DFT results

1. hexagonal Y(OH)3 (P63/m): r²SCAN+rVV10 total magnetic moment per atom 0.00 μB/atom